Calculated properties

PET-OMat-S+D3(BJ) (machine-learned potential) predicts that YAgS2 in C2 has a VRH shear modulus G of 26.45 GPa, a Hill-averaged Young's modulus of 70.72 GPa, a polycrystalline Poisson's ratio ν (Hill average) of 0.337, a longitudinal wave speed c_L in a polycrystal of 4.611 km s⁻¹, a v_t (polycrystal) of 2.286 km s⁻¹ and a Debye temperature from elastic constants of 275.1 K.
PET-OMAD-S (machine-learned potential) gives LaTaSi3 in P6_3/mmc a VRH shear modulus G of 69.47 GPa, a Hill-averaged Young's modulus of 175.6 GPa, a single-crystal elastic constant C11 of 237.3 GPa, a single-crystal elastic constant C12 of 94.69 GPa, a single-crystal elastic constant C13 of 58.05 GPa and a single-crystal elastic constant C33 of 223.5 GPa.
MACE-MPA-0+D3(BJ) (machine-learned potential) predicts that Sr3SiO5 in P-43m has a VRH shear modulus G of 40.48 GPa, a Hill-averaged Young's modulus of 104.4 GPa, a single-crystal elastic constant C11 of 117.5 GPa, a single-crystal elastic constant C12 of 65.31 GPa, a single-crystal elastic constant C44 of 54.36 GPa and a polycrystalline Poisson's ratio ν (Hill average) of 0.290.
PET-OMAD-S (machine-learned potential) predicts that Mg2LaYPd2Si4 in C222 has a VRH shear modulus G of 55.45 GPa, a Hill-averaged Young's modulus of 140.2 GPa, a maximum zone-centre vibrational frequency of the computational cell of 452.5 1/cm, an alloy formation enthalpy from the I-4m2 parent compounds MgLaPdSi2 and MgYPdSi2 of 6.918 meV per atom, a polycrystalline Poisson's ratio ν (Hill average) of 0.264 and a longitudinal wave speed c_L in a polycrystal of 5.607 km s⁻¹.
HISS+SOC predicts that CsKAg2O4 in C2 has a VRH shear modulus G of 8.41 GPa, a Hill-averaged Young's modulus of 22.24 GPa, a maximum zone-centre vibrational frequency of the computational cell of 644.9 1/cm, an alloy formation enthalpy from the C2/c parent compounds CsAgO2 and KAgO2 of 15.24 meV per atom, a polycrystalline Poisson's ratio ν (Hill average) of 0.323 and a longitudinal wave speed c_L in a polycrystal of 2.822 km s⁻¹.
EAM (force field) gives Cu2NiCo in P4/mmm a VRH shear modulus G of 68.16 GPa, a Hill-averaged Young's modulus of 177.1 GPa, a single-crystal elastic constant C11 of 199.1 GPa, a single-crystal elastic constant C12 of 125.6 GPa, a single-crystal elastic constant C13 of 120.3 GPa and a single-crystal elastic constant C33 of 191.3 GPa.
PET-OMat-S (machine-learned potential) predicts that HfNbC in Fmmm has a VRH shear modulus G of 112.8 GPa, a Hill-averaged Young's modulus of 288.1 GPa, a polycrystalline Poisson's ratio ν (Hill average) of 0.277, a longitudinal wave speed c_L in a polycrystal of 5.700 km s⁻¹, a v_t (polycrystal) of 3.167 km s⁻¹ and a Debye temperature from elastic constants of 436.3 K.
PET-OMAD-S (machine-learned potential) gives CdMg2SeTe2 in I-4m2 a VRH shear modulus G of 12.24 GPa, a Hill-averaged Young's modulus of 33.22 GPa, a single-crystal elastic constant C11 of 60.01 GPa, a single-crystal elastic constant C12 of 25.40 GPa, a single-crystal elastic constant C13 of 33.89 GPa and a single-crystal elastic constant C33 of 44.91 GPa.
LDA gives PbTa2O6 in P4/mmm a VRH shear modulus G of 94.47 GPa, a Hill-averaged Young's modulus of 248.9 GPa, a single-crystal elastic constant C11 of 459.2 GPa, a single-crystal elastic constant C12 of 80.89 GPa and a single-crystal elastic constant C13 of 134.5 GPa.
HSE06 gives Ba2FeInO6 in Fm-3m (remark: not the ground state) a VRH shear modulus G of 86.16 GPa, a Hill-averaged Young's modulus of 215.4 GPa, a single-crystal elastic constant C11 of 247.8 GPa, a single-crystal elastic constant C12 of 91.59 GPa, a single-crystal elastic constant C44 of 91.99 GPa and a maximum local spin moment of 2.859 μ_B.
SevenNet-l3i5 (machine-learned potential) predicts that MgYCu2 in Fm-3m has a VRH shear modulus G of 23.79 GPa, a Hill-averaged Young's modulus of 64.29 GPa, a single-crystal elastic constant C11 of 102.6 GPa, a single-crystal elastic constant C12 of 56.80 GPa, a single-crystal elastic constant C44 of 24.39 GPa and a polycrystalline Poisson's ratio ν (Hill average) of 0.351.
PET-OMat-S (machine-learned potential) gives Ti3ZrC2As2 in P3m1 a VRH shear modulus G of 94.56 GPa, a Hill-averaged Young's modulus of 238.0 GPa, a single-crystal elastic constant C11 of 253.8 GPa, a single-crystal elastic constant C12 of 105.2 GPa, a single-crystal elastic constant C13 of 122.8 GPa and a single-crystal elastic constant C33 of 273.2 GPa.
PET-OMAD-S (machine-learned potential) predicts that PdAu7 in Fm-3m has a VRH shear modulus G of 26.66 GPa, a Hill-averaged Young's modulus of 75.95 GPa, a single-crystal elastic constant C11 of 190.0 GPa, a single-crystal elastic constant C12 of 156.3 GPa, a single-crystal elastic constant C44 of 36.29 GPa and a polycrystalline Poisson's ratio ν (Hill average) of 0.424.
PET-OMAD-S (machine-learned potential) predicts that TiIrRuCu in Pmmm has a VRH shear modulus G of 111.6 GPa, a Hill-averaged Young's modulus of 288.6 GPa, a polycrystalline Poisson's ratio ν (Hill average) of 0.293, a longitudinal wave speed c_L in a polycrystal of 5.491 km s⁻¹, a v_t (polycrystal) of 2.973 km s⁻¹ and a Debye temperature from elastic constants of 416.9 K.
PET-MAD-S 1.6 (machine-learned potential) predicts that Cs5AgI4 in I4/mmm has a VRH shear modulus G of 4.43 GPa, a Hill-averaged Young's modulus of 11.17 GPa, a single-crystal elastic constant C11 of 13.73 GPa, a single-crystal elastic constant C12 of 8.84 GPa, a single-crystal elastic constant C13 of 0.94 GPa and a single-crystal elastic constant C33 of 21.08 GPa.
MACE-MPA-0 (machine-learned potential) gives SrNb2Si2C in P4/mmm a VRH shear modulus G of 57.17 GPa, a Hill-averaged Young's modulus of 147.9 GPa, a single-crystal elastic constant C11 of 244.2 GPa, a single-crystal elastic constant C12 of 87.34 GPa, a single-crystal elastic constant C13 of 65.76 GPa and a single-crystal elastic constant C33 of 170.1 GPa.
PET-OMat-S+D3(BJ) (machine-learned potential) gives Ca4AsSbO in I4mm a VRH shear modulus G of 38.60 GPa, a Hill-averaged Young's modulus of 93.64 GPa, a single-crystal elastic constant C11 of 117.0 GPa, a single-crystal elastic constant C12 of 30.02 GPa, a single-crystal elastic constant C13 of 27.85 GPa and a single-crystal elastic constant C33 of 88.45 GPa.
MACE-MPA-0 (machine-learned potential) gives Ba3Sc4O9 in R-3 a VRH shear modulus G of 62.24 GPa, a Hill-averaged Young's modulus of 159.2 GPa, a polycrystalline Poisson's ratio ν (Hill average) of 0.279, a longitudinal wave speed c_L in a polycrystal of 6.285 km s⁻¹, a v_t (polycrystal) of 3.479 km s⁻¹ and a Debye temperature from elastic constants of 469.5 K.
PET-OMat-S+D3(BJ) (machine-learned potential) gives LuAgS2 in C2 a VRH shear modulus G of 28.41 GPa, a Hill-averaged Young's modulus of 75.69 GPa, a polycrystalline Poisson's ratio ν (Hill average) of 0.332, a longitudinal wave speed c_L in a polycrystal of 4.019 km s⁻¹, a v_t (polycrystal) of 2.014 km s⁻¹ and a Debye temperature from elastic constants of 245.5 K.
PET-MAD-S 1.6 (machine-learned potential) predicts that Ir5Pt in Cmmm has a VRH shear modulus G of 169.9 GPa, a Hill-averaged Young's modulus of 423.1 GPa, a polycrystalline Poisson's ratio ν (Hill average) of 0.245, a longitudinal wave speed c_L in a polycrystal of 4.760 km s⁻¹, a v_t (polycrystal) of 2.765 km s⁻¹ and a Debye temperature from elastic constants of 375.5 K.
PET-OMat-S+D3(BJ) (machine-learned potential) gives GaAsSe4 in P-42c a VRH shear modulus G of 6.47 GPa, a Hill-averaged Young's modulus of 17.38 GPa, a single-crystal elastic constant C11 of 50.45 GPa, a single-crystal elastic constant C12 of 0.25 GPa, a single-crystal elastic constant C13 of 10.44 GPa and a single-crystal elastic constant C33 of 25.46 GPa.
MACE-MPA-0 (machine-learned potential) gives Ti2Pt2Ag2InAl in P-4m2 a VRH shear modulus G of 33.81 GPa, a Hill-averaged Young's modulus of 93.76 GPa, a single-crystal elastic constant C11 of 205.8 GPa, a single-crystal elastic constant C12 of 67.33 GPa, a single-crystal elastic constant C13 of 136.1 GPa and a single-crystal elastic constant C33 of 161.8 GPa.
PET-MAD-S 1.6 (machine-learned potential) gives PtPd2Cd in P4/mmm a VRH shear modulus G of 39.05 GPa, a Hill-averaged Young's modulus of 108.1 GPa, a single-crystal elastic constant C11 of 178.6 GPa, a single-crystal elastic constant C12 of 139.6 GPa, a single-crystal elastic constant C13 of 144.8 GPa and a single-crystal elastic constant C33 of 186.2 GPa.
rigid-ion Morse (force field) predicts that Zn4SnGeO8 in C2/m has a VRH shear modulus G of 63.03 GPa, a Hill-averaged Young's modulus of 165.4 GPa, a maximum zone-centre vibrational frequency of the computational cell of 875.9 1/cm, a polycrystalline Poisson's ratio ν (Hill average) of 0.312, a longitudinal wave speed c_L in a polycrystal of 6.004 km s⁻¹ and a v_t (polycrystal) of 3.137 km s⁻¹.